Compound, Case, Method, Remark, Result
In-Ga-O in the amorphous phase (In:Ga at. ratio 2:1), "In atom (bonded to 6 O; 3.70 Å from the defect) at an O vacancy with one H 4.4 Å away (charge +1; as H on metal; the missing O was bonded to 1 In and 2 Ga; the metals nearest to the vacant site are Ga at 2.1 Å, Ga at 2.5 Å, In at 2.7 Å, In at 3.1 Å and Ga at 3.2 Å)", LAK on r2SCAN geometries, "such values missed their lab check, which had only other elements; a learned potential made the glass", ¹¹⁵In quadrupolar coupling constant C_Q -124 MHz
a-In–Ga–Zn–O with cation ratio In:Ga:Zn = 10:1:1, "In atom (bonded to 6 O; 4.00 Å from the defect) at an O vacancy with one H 3.3 Å away (charge -1; as H on metal; the missing O was bonded to 2 Ga and 1 Zn; the metals nearest to the vacant site are Ga at 1.6 Å, In at 2.0 Å, Ga at 2.2 Å, Zn at 3.3 Å and In at 3.7 Å)", HSE06 on r2SCAN geometries, "such values missed their lab check, which had only other elements; a learned potential made the glass; it may ionize in a larger cell; metals trap two of the electrons, and in HSE06 such forms are almost never as stable as charge +1; includes a lasting rearrangement of the glass", ¹¹⁵In quadrupolar coupling constant C_Q -113 MHz
In-Ga-O in the amorphous phase (In:Ga at. ratio 3:1), "In atom (bonded to 5 O; 3.96 Å from the defect) at an O vacancy (charge +2; the missing O was bonded to 3 In and 1 Ga; nearest metals In at 1.9 Å, In at 2.2 Å, Ga at 2.4 Å, In at 2.6 Å and In at 3.3 Å)", LAK on r2SCAN geometries, "such values missed their lab check, which had only other elements; a learned potential made the glass", ¹¹⁵In quadrupolar coupling constant C_Q 192 MHz
a-In–Ga–Zn–O with cation ratio In:Ga:Zn = 3:2:1, "In atom (bonded to 5 O; to 6 O without the defect; 2.45 Å from the defect) at an O vacancy (charge +2; the missing O was bonded to 4 In; nearest metals In at 2.2 Å, In at 2.4 Å, In at 2.5 Å, In at 2.5 Å and In at 3.0 Å)", r2SCAN meta-GGA, "such values missed their lab check, which had only other elements; a learned potential made the glass", ¹¹⁵In quadrupolar coupling constant C_Q -257 MHz; quadrupolar asymmetry 0.54
In-Zn-O in the amorphous phase (In:Zn at. ratio 2:1), "In atom (bonded to 5 O at 2.04 to 2.22 Å), non-defective cell, melt-quench realization 8", r2SCAN with semicore states, "such values missed their lab check, which had only other elements; a learned potential made the glass; the sign means little, as η is near 1", ¹¹⁵In quadrupolar coupling constant C_Q 156 MHz
In-Ga-O in the amorphous phase (In:Ga at. ratio 1:2), "In atom (bonded to 4 O at 2.05 to 2.15 Å), non-defective cell, melt-quench realization 8", LAK on r2SCAN geometries, "such values missed their lab check, which had only other elements; a learned potential made the glass", ¹¹⁵In quadrupolar coupling constant C_Q 270 MHz
amorphous In-Zn oxide (In:Zn = 5:1), "In atom (bonded to 6 O at 2.09 to 2.45 Å), defect-free, quenched sample 3", LAK on r2SCAN geometries, "such values missed their lab check, which had only other elements; a learned potential made the glass", ¹¹⁵In quadrupolar coupling constant C_Q -311 MHz
a-In–Ga–Zn–O with cation ratio In:Ga:Zn = 5:1:6, "In atom (bonded to 6 O; to 5 O without the defect; 3.92 Å from the defect) at an O vacancy holding two H (charge 0; as two H on metals; the missing O was bonded to 1 In and 2 Zn; nearest metals Zn at 1.9 Å, In at 2.1 Å, Zn at 2.1 Å, Zn at 2.8 Å and Zn at 3.0 Å)", LAK on r2SCAN geometries, "such values missed their lab check, which had only other elements; a learned potential made the glass; includes a lasting rearrangement of the glass", ¹¹⁵In quadrupolar coupling constant C_Q -303 MHz
amorphous InGaZnO4 (cooled at 3 K/ps), "In atom (bonded to 5 O; to 6 O without the defect; 3.98 Å from the defect) at an O vacancy with one H 4.4 Å away (charge +1; as H on metal; the missing O was bonded to 2 Ga and 1 Zn; the metals nearest to the vacant site are Ga at 1.8 Å, Ga at 2.0 Å, Zn at 2.7 Å, Zn at 2.9 Å and Zn at 3.2 Å)", r2SCAN meta-GGA, "such values missed their lab check, which had only other elements; a learned potential made the glass", ¹¹⁵In quadrupolar coupling constant C_Q -412 MHz; quadrupolar asymmetry 0.23
amorphous In-Ga-Zn oxide (In:Ga:Zn = 5:1:3), "In atom (bonded to 6 O at 2.10 to 2.48 Å), defect-free, quenched sample 6", r2SCAN with semicore states, "such values missed their lab check, which had only other elements; a learned potential made the glass", ¹¹⁵In quadrupolar coupling constant C_Q -139 MHz
amorphous In-Ga-Zn oxide (In:Ga:Zn = 3:1:1), "In atom (bonded to 6 O at 2.09 to 2.27 Å), defect-free, quenched sample 5", LAK on r2SCAN geometries, "such values missed their lab check, which had only other elements; a learned potential made the glass", ¹¹⁵In quadrupolar coupling constant C_Q -211 MHz
In-Zn-O in the amorphous phase (In:Zn at. ratio 1:2), "In atom (bonded to 5 O; 3.10 Å from the defect) at an O vacancy with one H 2.4 Å away (charge -1; as H on metal; the missing O was bonded to 2 In and 2 Zn; the metals nearest to the vacant site are In at 1.8 Å, Zn at 2.2 Å, In at 2.4 Å, Zn at 2.4 Å and Zn at 3.5 Å)", LAK on r2SCAN geometries, "such values missed their lab check, which had only other elements; a learned potential made the glass; it may ionize in a larger cell; metals trap two of the electrons, and in HSE06 such forms are almost never as stable as charge +1", ¹¹⁵In quadrupolar coupling constant C_Q -147 MHz
amorphous In-Ga-Zn oxide (In:Ga:Zn = 2:1:3), "In atom (bonded to 6 O at 2.16 to 2.43 Å), defect-free, quenched sample 4", r2SCAN with semicore states, "such values missed their lab check, which had only other elements; a learned potential made the glass", ¹¹⁵In quadrupolar coupling constant C_Q 240 MHz
a-In–Ga–Zn–O with cation ratio In:Ga:Zn = 4:1:1, "In atom (bonded to 6 O at 2.09 to 2.27 Å), non-defective cell, melt-quench realization 6", LAK on r2SCAN geometries, "such values missed their lab check, which had only other elements; a learned potential made the glass", ¹¹⁵In quadrupolar coupling constant C_Q 151 MHz
amorphous In-Zn oxide (In:Zn = 1:1), "In atom (bonded to 5 O; 3.03 Å from the defect) at an O vacancy holding two H (charge +2; as one H on metal and a hydroxyl; the missing O was bonded to 3 In; nearest metals In at 1.9 Å, In at 2.3 Å, In at 2.7 Å, Zn at 3.3 Å and Zn at 3.4 Å)", HSE06 on r2SCAN geometries, "such values missed their lab check, which had only other elements; a learned potential made the glass; includes a lasting rearrangement of the glass", ¹¹⁵In quadrupolar coupling constant C_Q -374 MHz
amorphous In2O3, "In atom (bonded to 5 O; 3.44 Å from the defect) at interstitial H (charge +1; as a hydroxyl; nearest metals In at 2.4 Å, In at 2.6 Å, In at 2.7 Å, In at 2.9 Å and In at 3.0 Å)", r2SCAN meta-GGA, "such values missed their lab check, which had only other elements; a learned potential made the glass", ¹¹⁵In quadrupolar coupling constant C_Q 228 MHz; quadrupolar asymmetry 0.54